protonolysis reaction PtF6(g) + CH3SH(g) → Pt(CH3S)F5(g) + HF(g) | r2SCAN-D4//ωB97X-D3(BJ) (remark: the same calculation in ωB97M-V missed its lab check on transition metals' reaction enthalpies; a species has a lower, rearranged form; strong spin-orbit coupling is left out; a species is a high-lying triplet, not what would really form) | reaction enthalpy at 298 K: -221.2 kJ/mol
gas-phase CpH elimination CpRh(C2H4)2 + HBr → Rh(C2H4)2Br + HCp | PBE0-D3(BJ)//ωB97X-D3(BJ) (remark: the same calculation in ωB97M-V missed its lab check on transition metals' reaction enthalpies) | reaction enthalpy at 298 K: 70.0 kJ/mol